Computed values

WCrN2 (Imm2) / DFT (PBE) / magnetic moment: 0.4 μB per atom